With r²SCAN, we obtain for Sn3Ge12Pb (space group P3m1) (+0.5% uniaxial strain along [11-20]) an elastic strain energy of 0.111 meV per atom and a uniaxial stress (tension positive) of 0.430 GPa. With SevenNet-0+D3(BJ) (machine-learned potential), we obtain for CH8N4O4Te (space group P-1) (+1% biaxial strain in the (100) plane) an elastic strain energy of 0.100 meV per atom and a mean in-plane normal stress in the tension-positive convention of 0.154 GPa. Calculations on orthorhombic Ag2O3 (space group Fdd2) (-1% biaxial strain in the (100) plane) with MACE-MPA-0 (machine-learned potential) yield an elastic strain energy of 0.818 meV per atom and a mean in-plane normal stress in the tension-positive convention of -1.009 GPa. Calculations on rhombohedral Ca4RuO6 (space group R-3c) (-0.8% uniaxial strain along [0001]) with MACE-MPA-0 (machine-learned potential) yield an elastic strain energy of 0.517 meV per atom and a uniaxial stress (tension positive) of -1.578 GPa. With MACE-MPA-0 (machine-learned potential), we obtain for orthorhombic Ti3Ru3IrPt2Sn3 (space group Imm2) (+2.25% uniaxial strain along [100]) an elastic strain energy of 3.539 meV per atom and a uniaxial stress (tension positive) of 3.153 GPa. Calculations on CaF2 (space group Fm-3m) (-3% biaxial strain in the (110) plane) with MACE-MPA-0 (machine-learned potential) yield an elastic strain energy of 10.34 meV per atom and a mean in-plane normal stress in the tension-positive convention of -4.183 GPa. Calculations on GaBiS (space group C2/m) (+1% biaxial strain in the (100) plane) with r2SCAN+D3(BJ) yield an elastic strain energy of 0.877 meV per atom and a mean in-plane normal stress in the tension-positive convention of 0.586 GPa. Calculations on monoclinic ZrTa5B6 (space group C2/m) (-1% biaxial strain in the (001) plane) with PET-MAD-S 1.6 (machine-learned potential) yield an elastic strain energy of 3.668 meV per atom and a mean in-plane normal stress in the tension-positive convention of -4.824 GPa.